Relaxed structures from a DFT study of Sc on Hf's site next to Sr on Hf's site in HfZrO4 (Pc)

They can include metastable forms and reference structures, such as a clean host or a free molecule. Learned potentials proposed many of the starting structures, and made any amorphous part.

A periodic cell (Hf22O96ScSrZr24, charge -1), relaxed in HSE06:
144
Lattice="-5.2703 -10.0914 5.0721 -5.2277 5.0457 -10.1443 5.2845 -5.0457 -10.1443" pbc="T T T"
Zr -0.133 -1.176 -17.781
O -1.412 -4.889 -16.461
O -1.419 0.205 -16.489
O -0.635 -2.111 -15.962
Hf -2.445 -6.238 -15.198
Hf -2.416 -1.16 -15.236
Sc -0.106 -3.759 -14.968
O -1.233 0.203 -13.964
O -3.83 -5.237 -13.944
O -1.27 -4.939 -13.862
O -3.8 -0.201 -13.94
O -1.809 -2.267 -13.501
O -4.515 -7.912 -13.41
O -1.886 -7.281 -13.418
O -4.507 -2.869 -13.399
O 0.825 -2.785 -13.415
Zr -0.132 -6.266 -12.652
Zr -5.388 -6.239 -12.687
Zr -2.774 -3.894 -12.666
Zr -0.122 -1.128 -12.695
Zr -2.755 1.191 -12.685
Zr -2.737 -8.952 -12.638
Zr 2.461 -3.907 -12.626
O -4.128 -10.178 -11.498
O -1.258 -9.832 -11.48
O -4.012 -5.238 -11.401
O 1.227 -5.245 -11.364
O -1.39 -4.861 -11.368
O 3.885 -4.881 -11.399
O -3.994 -0.184 -11.401
O -1.37 0.181 -11.431
O -5.951 -7.215 -10.863
O -3.322 -2.858 -10.881
O -5.928 -2.173 -10.856
O -0.689 -2.198 -10.885
O -3.308 -7.906 -10.848
O -0.68 -7.218 -10.811
O 1.939 -2.906 -10.773
O -3.297 2.17 -10.842
Hf -2.411 -1.202 -10.18
Sr -2.605 -11.508 -10.133
Hf 0.163 -8.965 -10.137
Hf -5.071 -8.907 -10.145
Hf -2.429 -6.231 -10.115
Hf 2.811 -6.233 -10.135
Hf -5.061 -3.871 -10.147
Hf 0.179 -3.882 -10.117
Hf -5.048 1.182 -10.138
O -3.804 -5.183 -8.875
O 1.44 -5.245 -8.86
O 4.058 -4.852 -8.886
O -6.444 -4.848 -8.887
O -3.804 -0.224 -8.878
O -6.43 0.187 -8.869
O -1.155 0.172 -8.934
O -3.959 -10.163 -8.8
O -1.163 -9.888 -8.814
O -1.188 -4.86 -8.846
O -4.525 -7.829 -8.36
O -1.9 -2.171 -8.364
O 0.718 -7.914 -8.315
O -7.17 -7.202 -8.325
O -1.915 -7.207 -8.309
O 3.343 -7.235 -8.348
O 0.688 -2.897 -8.296
O -4.549 -2.849 -8.335
O -7.138 -2.161 -8.324
O -4.486 2.177 -8.346
O -1.829 -12.349 -8.02
Zr -2.66 1.131 -7.798
Zr -0.16 -11.277 -7.581
Zr -2.76 -8.933 -7.634
Zr 2.474 -8.919 -7.595
Zr -5.386 -6.204 -7.607
Zr -0.143 -6.241 -7.598
Zr -8.042 -3.874 -7.625
Zr 2.473 -3.862 -7.604
Zr -2.77 -3.836 -7.599
Zr -5.47 -1.197 -7.598
Zr -0.126 -1.192 -7.597
O -6.648 -4.83 -6.35
O -1.386 0.123 -6.395
O -3.998 -10.292 -6.309
O 1.223 -10.269 -6.318
O -1.396 -9.887 -6.302
O -9.266 -5.233 -6.35
O -4.022 -5.188 -6.323
O 1.214 -5.228 -6.323
O -1.415 -4.839 -6.309
O -3.908 0.032 -6.253
O -3.564 1.387 -5.866
O -3.321 -7.886 -5.82
O 1.93 -7.904 -5.79
O -5.952 -7.226 -5.811
O -0.694 -7.214 -5.767
O -8.585 -2.864 -5.827
O 1.915 -2.861 -5.767
O -3.376 -2.74 -5.842
O -5.951 -2.156 -5.789
O -0.705 -2.195 -5.769
O -0.648 -12.229 -5.654
Hf -2.434 -11.283 -5.069
Hf -5.018 -8.894 -5.093
Hf 0.175 -8.92 -5.069
Hf -7.689 -6.196 -5.101
Hf -2.438 -6.217 -5.064
Hf -5.077 -3.86 -5.06
Hf 0.181 -3.877 -5.061
Hf 0.197 -13.956 -5.049
Hf -2.415 -1.155 -5.006
O -6.443 -4.899 -3.857
O -3.824 -10.287 -3.799
O -1.207 -9.895 -3.792
O -9.067 -5.229 -3.837
O -3.805 -5.21 -3.81
O -1.191 -4.861 -3.79
O -1.194 0.19 -3.82
O -3.881 -0.249 -3.749
O -4.508 -7.905 -3.321
O -7.18 -7.213 -3.289
O -1.908 -7.215 -3.256
O -4.55 -2.9 -3.252
O -1.951 -12.246 -3.215
O 0.699 -2.882 -3.237
O -1.911 -2.181 -3.244
Zr -2.768 -8.915 -2.543
Zr -5.4 -6.218 -2.525
Zr -0.144 -6.227 -2.529
Zr -2.78 -3.874 -2.511
Zr -0.148 -1.177 -2.525
O -4.014 -10.29 -1.268
O -1.393 -9.896 -1.261
O -3.988 -5.275 -1.253
O -1.39 -4.855 -1.25
O -5.908 -7.391 -0.898
O -3.286 -7.935 -0.709
O -3.356 -2.87 -0.724
O -0.711 -2.189 -0.709
Hf -2.444 -11.269 -0.006
Hf -5.051 -8.929 -0.02
Hf -2.453 -6.218 -0.008
O -3.837 -10.304 1.269
O -3.827 -5.231 1.266
O -4.526 -7.904 1.763

A periodic cell (Hf22O96ScSrZr24, charge -3), relaxed in HSE06:
144
Lattice="-5.2703 -10.0914 5.0721 -5.2277 5.0457 -10.1443 5.2845 -5.0457 -10.1443" pbc="T T T"
Zr -0.166 -1.165 -17.746
O -1.502 -5.018 -16.559
O -1.328 0.39 -16.518
O -0.837 -1.982 -16.121
Hf -2.443 -6.249 -15.192
Sr 0.124 -3.79 -15.178
Sc -2.421 -1.147 -15.221
O -3.852 -5.254 -13.948
O -3.837 -0.171 -13.944
O -1.19 0.211 -13.945
O -1.319 -5.003 -13.832
O -4.541 -7.918 -13.409
O -1.883 -7.32 -13.418
O -4.516 -2.88 -13.393
O -1.84 -2.226 -13.401
O 0.805 -2.835 -13.063
Zr -2.763 -8.936 -12.672
Zr -5.378 -6.223 -12.664
Zr -0.126 -6.232 -12.665
Zr -2.742 -3.883 -12.686
Zr -0.164 -1.172 -12.651
Zr -2.758 1.161 -12.708
Zr 2.495 -3.874 -12.646
O -4.004 -10.259 -11.414
O -1.361 -9.899 -11.41
O -3.993 -5.223 -11.395
O 1.242 -5.243 -11.363
O 3.895 -4.868 -11.414
O -1.367 -4.844 -11.352
O -4.001 -0.185 -11.418
O -1.39 0.195 -11.392
O -3.32 -7.895 -10.859
O -5.924 -2.177 -10.867
O -3.314 2.186 -10.882
O -5.904 -7.16 -10.799
O -0.694 -7.236 -10.843
O -3.305 -2.858 -10.839
O -0.68 -2.147 -10.78
O 2.007 -2.921 -10.702
Hf -2.413 -11.256 -10.153
Hf -5.082 -8.928 -10.158
Hf 2.819 -6.217 -10.16
Hf 0.214 -8.92 -10.143
Hf -2.425 -6.22 -10.125
Hf -5.044 -3.857 -10.133
Hf 0.204 -3.86 -10.129
Hf -2.435 -1.169 -10.124
Hf -5.051 1.183 -10.146
O -3.823 -10.286 -8.885
O -1.178 -9.892 -8.87
O -3.804 -5.224 -8.867
O 1.433 -5.246 -8.867
O -6.425 -4.861 -8.873
O 4.045 -4.857 -8.91
O -3.821 -0.164 -8.914
O -6.418 0.172 -8.896
O -1.176 0.174 -8.872
O -1.179 -4.858 -8.849
O -1.893 -12.277 -8.351
O 3.327 -7.253 -8.428
O -7.153 -2.209 -8.369
O -4.53 2.194 -8.363
O -4.541 -7.926 -8.314
O 0.694 -7.916 -8.343
O -7.174 -7.206 -8.321
O -1.926 -7.217 -8.314
O -4.539 -2.876 -8.312
O 0.689 -2.87 -8.297
O -1.933 -2.161 -8.299
Zr -0.149 -11.276 -7.606
Zr -2.778 -8.921 -7.607
Zr 2.475 -8.886 -7.569
Zr -5.396 -6.237 -7.61
Zr -0.129 -6.219 -7.594
Zr -8.014 -3.867 -7.608
Zr -2.769 -3.855 -7.579
Zr 2.478 -3.862 -7.605
Zr -5.391 -1.166 -7.579
Zr -0.141 -1.175 -7.588
Zr -2.777 1.181 -7.595
O 1.21 -5.185 -6.354
O -3.882 -0.33 -6.415
O -4.019 -10.284 -6.316
O 1.172 -10.295 -6.32
O -1.414 -9.911 -6.331
O -9.279 -5.244 -6.347
O -4.029 -5.248 -6.328
O -6.653 -4.873 -6.331
O -1.403 -4.867 -6.325
O -1.338 0.226 -6.325
O -3.195 2.28 -5.919
O -0.705 -12.283 -5.786
O -3.331 -7.915 -5.78
O 1.888 -7.93 -5.805
O -5.946 -7.242 -5.801
O -0.714 -7.228 -5.784
O -8.596 -2.881 -5.804
O 1.918 -2.83 -5.775
O -5.952 -2.214 -5.776
O -0.71 -2.178 -5.791
O -3.306 -2.916 -5.728
Hf 0.187 -13.978 -5.079
Hf -5.072 -8.924 -5.063
Hf 0.191 -8.912 -5.073
Hf -7.691 -6.238 -5.071
Hf -2.443 -6.224 -5.072
Hf -5.071 -3.88 -5.054
Hf 0.191 -3.87 -5.073
Hf -2.455 -1.15 -5.075
Hf -2.438 -11.27 -5.045
O -3.827 -10.275 -3.797
O -1.211 -9.901 -3.797
O -3.82 -5.252 -3.798
O -9.06 -5.206 -3.836
O -6.436 -4.898 -3.807
O -1.205 -4.865 -3.816
O -1.177 0.175 -3.816
O -3.763 -0.274 -3.698
O -4.536 -7.925 -3.26
O -7.133 -7.243 -3.302
O -1.915 -7.22 -3.263
O 0.717 -2.859 -3.275
O -1.898 -2.203 -3.258
O -1.928 -12.228 -3.203
O -4.564 -2.906 -3.237
Zr -0.135 -6.216 -2.553
Zr -2.769 -8.91 -2.531
Zr -5.394 -6.236 -2.53
Zr -2.778 -3.864 -2.543
Zr -0.154 -1.186 -2.545
O -4.014 -10.27 -1.262
O -1.391 -9.879 -1.255
O -4.014 -5.234 -1.257
O -1.397 -4.859 -1.274
O -3.32 -7.904 -0.721
O -5.897 -7.186 -0.693
O -3.356 -2.859 -0.739
O -0.72 -2.187 -0.745
Hf -2.44 -11.259 0.003
Hf -5.072 -8.908 0
Hf -2.434 -6.212 0.007
O -3.823 -10.26 1.259
O -3.829 -5.226 1.274
O -4.558 -7.918 1.821

A periodic cell (Hf22O96ScSrZr24, charge -1), relaxed in DD-r2SCAN (20.5% exact exchange):
144
Lattice="-5.2573 -10.0683 5.0593 -5.2122 5.0342 -10.1186 5.2723 -5.0342 -10.1186" pbc="T T T"
Zr -0.131 -1.177 -17.733
O -1.399 -4.878 -16.419
O -1.407 0.201 -16.446
O -0.624 -2.109 -15.903
Hf -2.44 -6.223 -15.159
Hf -2.409 -1.16 -15.194
Sc -0.088 -3.781 -14.952
O -3.826 -5.233 -13.912
O -3.798 -0.209 -13.907
O -1.236 0.209 -13.931
O -1.273 -4.919 -13.832
O -4.51 -7.908 -13.367
O -1.89 -7.255 -13.372
O -4.508 -2.877 -13.353
O 0.81 -2.799 -13.372
O -1.826 -2.24 -13.44
Zr -5.373 -6.227 -12.657
Zr -0.122 -1.132 -12.665
Zr -2.746 1.185 -12.651
Zr -2.731 -8.936 -12.607
Zr -0.134 -6.252 -12.621
Zr -2.766 -3.886 -12.633
Zr 2.454 -3.9 -12.597
O -4.113 -10.156 -11.47
O -1.248 -9.809 -11.45
O -3.994 -5.234 -11.372
O 3.884 -4.867 -11.37
O -3.975 -0.19 -11.37
O -1.356 0.183 -11.401
O 1.233 -5.24 -11.339
O -1.379 -4.85 -11.34
O -3.296 -7.894 -10.807
O -5.933 -7.198 -10.823
O -0.674 -7.2 -10.77
O -3.31 -2.86 -10.836
O -5.909 -2.166 -10.816
O -0.682 -2.192 -10.841
O -3.283 2.156 -10.794
O 1.938 -2.909 -10.729
Hf -2.404 -1.2 -10.154
Sr -2.601 -11.488 -10.113
Hf -5.059 -8.892 -10.12
Hf 0.163 -8.948 -10.111
Hf -2.424 -6.218 -10.091
Hf 2.805 -6.219 -10.11
Hf -5.049 -3.868 -10.122
Hf 0.178 -3.88 -10.092
Hf -5.035 1.173 -10.111
O -3.804 -5.184 -8.855
O -6.436 -4.833 -8.869
O 4.04 -4.837 -8.866
O -3.801 -0.236 -8.852
O -1.158 0.175 -8.917
O -3.955 -10.15 -8.784
O -1.166 -9.864 -8.798
O 1.428 -5.245 -8.841
O -1.194 -4.845 -8.827
O -6.419 0.189 -8.848
O 0.708 -7.911 -8.28
O -4.523 -7.828 -8.326
O -7.161 -7.176 -8.291
O -1.918 -7.183 -8.278
O 3.326 -7.211 -8.317
O -4.547 -2.858 -8.304
O 0.677 -2.908 -8.262
O -1.901 -2.158 -8.334
O -7.126 -2.149 -8.292
O -4.483 2.156 -8.309
O -1.844 -12.302 -7.977
Zr -2.65 1.131 -7.781
Zr -0.157 -11.25 -7.562
Zr -2.753 -8.919 -7.619
Zr 2.468 -8.902 -7.577
Zr -5.371 -6.191 -7.588
Zr -0.143 -6.228 -7.578
Zr -8.021 -3.869 -7.608
Zr 2.468 -3.859 -7.586
Zr -2.763 -3.832 -7.583
Zr -5.451 -1.195 -7.578
Zr -0.123 -1.193 -7.582
O -1.375 0.119 -6.382
O -3.98 -10.276 -6.297
O 1.227 -10.252 -6.302
O -1.384 -9.861 -6.287
O -9.233 -5.228 -6.335
O -4.004 -5.18 -6.306
O 1.218 -5.223 -6.307
O -6.622 -4.815 -6.335
O -1.405 -4.826 -6.294
O -3.897 0.052 -6.235
O -3.309 -7.875 -5.794
O 1.929 -7.894 -5.76
O -5.934 -7.206 -5.781
O -8.559 -2.865 -5.801
O -3.368 -2.733 -5.822
O -5.931 -2.146 -5.759
O -3.515 1.394 -5.829
O -0.688 -7.194 -5.737
O 1.913 -2.862 -5.739
O -0.7 -2.188 -5.738
O -0.641 -12.199 -5.625
Hf -2.428 -11.259 -5.06
Hf -5.006 -8.881 -5.085
Hf 0.173 -8.903 -5.056
Hf -7.669 -6.18 -5.089
Hf -2.434 -6.203 -5.052
Hf 0.195 -13.93 -5.038
Hf -5.065 -3.854 -5.049
Hf 0.18 -3.874 -5.048
Hf -2.409 -1.152 -4.995
O -3.823 -10.274 -3.796
O -1.214 -9.869 -3.788
O -9.054 -5.229 -3.831
O -3.805 -5.206 -3.805
O -6.437 -4.878 -3.85
O -1.198 -4.844 -3.783
O -3.883 -0.259 -3.75
O -1.204 0.201 -3.812
O -4.507 -7.901 -3.304
O -7.171 -7.183 -3.268
O -1.956 -12.211 -3.197
O -1.915 -7.189 -3.237
O -4.546 -2.906 -3.234
O 0.687 -2.889 -3.215
O -1.917 -2.164 -3.227
Zr -2.762 -8.899 -2.538
Zr -5.385 -6.203 -2.522
Zr -0.145 -6.213 -2.523
Zr -2.773 -3.868 -2.505
Zr -0.149 -1.175 -2.521
O -3.997 -10.274 -1.267
O -1.384 -9.873 -1.259
O -3.971 -5.268 -1.251
O -1.38 -4.843 -1.246
O -5.886 -7.373 -0.886
O -3.274 -7.926 -0.691
O -3.344 -2.87 -0.708
O -0.706 -2.183 -0.694
Hf -2.44 -11.244 -0.007
Hf -5.041 -8.916 -0.023
Hf -2.448 -6.206 -0.007
O -3.839 -10.29 1.261
O -3.825 -5.229 1.26
O -4.528 -7.899 1.769

A periodic cell (Hf22O96ScSrZr24, charge -3), relaxed in DD-r2SCAN (20.5% exact exchange):
144
Lattice="-5.2573 -10.0683 5.0593 -5.2122 5.0342 -10.1186 5.2723 -5.0342 -10.1186" pbc="T T T"
Zr -0.163 -1.157 -17.704
O -1.492 -5.004 -16.518
O -1.314 0.399 -16.484
O -0.823 -1.961 -16.067
Hf -2.437 -6.231 -15.156
Sc -2.418 -1.139 -15.185
Sr 0.124 -3.779 -15.144
O -3.849 -5.248 -13.917
O -3.835 -0.176 -13.913
O -1.194 0.221 -13.917
O -1.322 -4.984 -13.804
O -4.536 -7.91 -13.366
O -1.886 -7.29 -13.373
O -4.513 -2.883 -13.351
O -1.844 -2.207 -13.358
O 0.786 -2.847 -13.01
Zr -2.735 -3.873 -12.656
Zr -2.75 1.159 -12.678
Zr -2.754 -8.916 -12.642
Zr -5.362 -6.207 -12.632
Zr -0.125 -6.214 -12.637
Zr 2.491 -3.867 -12.616
Zr -0.161 -1.166 -12.622
O -3.983 -10.237 -11.385
O -1.349 -9.871 -11.382
O -3.975 -5.214 -11.367
O 3.893 -4.853 -11.387
O -3.982 -0.188 -11.391
O -1.377 0.2 -11.366
O 1.248 -5.234 -11.337
O -1.356 -4.828 -11.328
O -3.307 -7.88 -10.819
O -0.689 -7.213 -10.803
O -5.883 -7.137 -10.756
O -3.293 -2.854 -10.799
O -5.906 -2.167 -10.828
O -3.302 2.177 -10.842
O 2.008 -2.918 -10.661
O -0.675 -2.134 -10.738
Hf -2.408 -11.226 -10.129
Hf -5.069 -8.908 -10.133
Hf 0.212 -8.901 -10.12
Hf -2.419 -6.202 -10.102
Hf 2.811 -6.2 -10.136
Hf 0.203 -3.851 -10.109
Hf -5.032 -3.85 -10.109
Hf -2.43 -1.162 -10.1
Hf -5.04 1.179 -10.122
O -3.823 -10.271 -8.865
O -1.184 -9.86 -8.852
O 1.42 -5.24 -8.851
O -6.417 -4.841 -8.855
O 4.025 -4.836 -8.894
O -3.823 -0.172 -8.895
O -6.413 0.183 -8.878
O -1.184 0.184 -8.855
O -3.803 -5.218 -8.849
O -1.185 -4.837 -8.833
O 3.31 -7.222 -8.395
O -1.9 -12.236 -8.319
O -4.537 -7.919 -8.281
O 0.684 -7.909 -8.313
O -7.164 -7.177 -8.29
O -1.93 -7.187 -8.283
O -4.536 -2.88 -8.281
O 0.677 -2.873 -8.268
O -7.143 -2.192 -8.34
O -1.937 -2.143 -8.269
O -4.528 2.178 -8.331
Zr -0.148 -11.247 -7.59
Zr -2.77 -8.901 -7.589
Zr 2.469 -8.867 -7.554
Zr -5.381 -6.22 -7.593
Zr -0.129 -6.203 -7.578
Zr -7.993 -3.858 -7.591
Zr 2.47 -3.853 -7.592
Zr -2.761 -3.846 -7.563
Zr -5.378 -1.161 -7.563
Zr -0.142 -1.169 -7.573
Zr -2.771 1.178 -7.578
O -3.867 -0.332 -6.4
O -4 -10.264 -6.301
O 1.175 -10.274 -6.306
O -1.402 -9.883 -6.316
O -9.246 -5.235 -6.331
O -4.01 -5.238 -6.314
O 1.214 -5.176 -6.34
O -6.627 -4.857 -6.317
O -1.391 -4.852 -6.312
O -1.328 0.23 -6.312
O -3.179 2.27 -5.892
O -0.701 -12.25 -5.759
O -3.32 -7.9 -5.753
O 1.889 -7.916 -5.779
O -5.928 -7.22 -5.775
O -0.709 -7.206 -5.758
O -8.571 -2.878 -5.778
O -5.935 -2.205 -5.75
O -0.705 -2.168 -5.766
O -3.294 -2.913 -5.701
O 1.916 -2.827 -5.749
Hf 0.185 -13.947 -5.068
Hf -5.06 -8.905 -5.052
Hf 0.189 -8.893 -5.062
Hf -7.672 -6.22 -5.06
Hf -2.438 -6.206 -5.062
Hf 0.189 -3.862 -5.063
Hf -2.449 -1.146 -5.063
Hf -2.433 -11.241 -5.034
Hf -5.06 -3.872 -5.044
O -3.827 -10.257 -3.792
O -1.217 -9.87 -3.793
O -9.046 -5.202 -3.829
O -3.82 -5.247 -3.794
O -6.429 -4.877 -3.801
O -1.212 -4.845 -3.811
O -1.183 0.183 -3.81
O -3.761 -0.279 -3.695
O -7.125 -7.213 -3.284
O 0.705 -2.862 -3.258
O -1.933 -12.186 -3.184
O -4.535 -7.917 -3.242
O -1.921 -7.191 -3.246
O -4.561 -2.909 -3.22
O -1.901 -2.186 -3.24
Zr -2.763 -8.89 -2.527
Zr -5.382 -6.219 -2.525
Zr -0.137 -6.2 -2.548
Zr -2.772 -3.855 -2.539
Zr -0.153 -1.18 -2.541
O -3.998 -10.25 -1.26
O -1.382 -9.851 -1.254
O -3.997 -5.225 -1.256
O -1.387 -4.843 -1.273
O -3.311 -7.889 -0.708
O -5.879 -7.162 -0.676
O -3.345 -2.857 -0.725
O -0.716 -2.177 -0.73
Hf -2.437 -11.231 0.001
Hf -5.062 -8.888 -0.002
Hf -2.431 -6.195 0.004
O -3.823 -10.243 1.251
O -3.83 -5.221 1.266
O -4.558 -7.91 1.827

A periodic cell (Hf22O96ScSrZr24, charge -1), relaxed in r2SCAN:
144
Lattice="-5.2808 -10.1022 5.078 -5.2348 5.0511 -10.1561 5.2962 -5.0511 -10.1561" pbc="T T T"
Zr -0.129 -1.182 -17.803
O -1.41 -4.895 -16.478
O -1.416 0.203 -16.504
O -0.628 -2.118 -15.962
Hf -2.419 -1.163 -15.253
Hf -2.45 -6.244 -15.217
Sc -0.086 -3.793 -15.012
O -3.838 -5.253 -13.964
O -3.81 -0.212 -13.958
O -1.237 0.214 -13.984
O -1.273 -4.935 -13.883
O -1.839 -2.243 -13.489
O -4.533 -7.937 -13.416
O -1.903 -7.277 -13.422
O -4.531 -2.889 -13.403
O 0.809 -2.811 -13.42
Zr -2.74 -8.967 -12.657
Zr -0.132 -6.273 -12.67
Zr -5.395 -6.248 -12.707
Zr -2.776 -3.899 -12.682
Zr -0.123 -1.134 -12.715
Zr -2.757 1.189 -12.701
Zr 2.465 -3.916 -12.645
O -4.134 -10.191 -11.509
O -1.254 -9.839 -11.49
O -4.014 -5.253 -11.411
O 1.236 -5.257 -11.377
O -1.387 -4.865 -11.379
O 3.899 -4.882 -11.408
O -3.995 -0.191 -11.41
O -1.365 0.184 -11.441
O -5.958 -7.224 -10.861
O -3.324 -2.868 -10.874
O -5.934 -2.176 -10.854
O -0.685 -2.202 -10.879
O -3.31 -7.919 -10.843
O -0.676 -7.226 -10.807
O 1.946 -2.916 -10.766
O -3.297 2.166 -10.831
Sr -2.607 -11.524 -10.154
Hf 0.166 -8.979 -10.153
Hf -5.081 -8.921 -10.16
Hf -5.07 -3.882 -10.163
Hf -2.413 -1.205 -10.194
Hf -5.056 1.177 -10.151
Hf -2.432 -6.24 -10.131
Hf 2.819 -6.24 -10.15
Hf 0.18 -3.892 -10.131
O -1.158 0.178 -8.951
O 1.439 -5.265 -8.874
O -3.815 -5.204 -8.888
O -1.194 -4.86 -8.86
O 4.063 -4.85 -8.898
O -6.46 -4.846 -8.901
O -3.817 -0.243 -8.885
O -6.445 0.193 -8.881
O -3.968 -10.187 -8.818
O -1.167 -9.896 -8.833
O -4.548 -7.857 -8.356
O -1.913 -2.163 -8.365
O 0.707 -7.94 -8.312
O -7.195 -7.197 -8.322
O -1.931 -7.205 -8.308
O 3.336 -7.233 -8.348
O -4.571 -2.872 -8.335
O 0.677 -2.92 -8.292
O -7.161 -2.154 -8.325
O -4.508 2.159 -8.341
O -1.855 -12.342 -8.005
Zr -2.664 1.132 -7.812
Zr -0.157 -11.289 -7.593
Zr -2.764 -8.948 -7.649
Zr 2.48 -8.933 -7.608
Zr -5.394 -6.211 -7.618
Zr -0.142 -6.249 -7.609
Zr -8.056 -3.884 -7.639
Zr 2.48 -3.872 -7.617
Zr -2.773 -3.845 -7.615
Zr -5.476 -1.202 -7.61
Zr -0.122 -1.195 -7.614
O -9.276 -5.247 -6.355
O -6.654 -4.83 -6.354
O -1.381 0.121 -6.403
O -4 -10.312 -6.317
O 1.229 -10.288 -6.323
O -1.393 -9.893 -6.308
O -4.024 -5.198 -6.326
O 1.22 -5.241 -6.327
O -1.414 -4.84 -6.314
O -3.916 0.046 -6.253
O -3.323 -7.898 -5.814
O 1.936 -7.918 -5.78
O -5.961 -7.232 -5.799
O -0.692 -7.22 -5.757
O -8.597 -2.872 -5.821
O 1.922 -2.869 -5.757
O -3.383 -2.737 -5.842
O -5.957 -2.155 -5.778
O -0.702 -2.197 -5.757
O -3.525 1.412 -5.846
O -0.645 -12.244 -5.643
Hf 0.198 -13.977 -5.058
Hf -2.438 -11.297 -5.081
Hf -5.026 -8.909 -5.106
Hf 0.175 -8.933 -5.078
Hf -7.702 -6.202 -5.109
Hf -2.442 -6.223 -5.074
Hf -5.087 -3.867 -5.07
Hf 0.182 -3.886 -5.069
Hf -2.416 -1.155 -5.017
O -6.46 -4.894 -3.864
O -3.835 -10.311 -3.81
O -1.214 -9.899 -3.802
O -9.089 -5.249 -3.844
O -3.816 -5.226 -3.819
O -1.198 -4.857 -3.797
O -3.894 -0.266 -3.762
O -1.205 0.205 -3.826
O -4.53 -7.93 -3.317
O -7.209 -7.203 -3.275
O -1.967 -12.249 -3.209
O -1.928 -7.21 -3.249
O -4.571 -2.92 -3.247
O 0.687 -2.901 -3.227
O -1.928 -2.17 -3.24
Zr -2.772 -8.929 -2.55
Zr -5.406 -6.225 -2.535
Zr -0.144 -6.234 -2.535
Zr -2.783 -3.881 -2.518
Zr -0.149 -1.178 -2.533
O -4.016 -10.309 -1.269
O -1.392 -9.905 -1.261
O -3.991 -5.287 -1.253
O -1.388 -4.858 -1.248
O -5.906 -7.396 -0.886
O -3.288 -7.95 -0.692
O -3.359 -2.876 -0.71
O -0.709 -2.193 -0.694
Hf -2.449 -11.283 -0.01
Hf -5.062 -8.946 -0.025
Hf -2.457 -6.226 -0.011
O -3.851 -10.328 1.266
O -3.838 -5.25 1.264
O -4.552 -7.928 1.776
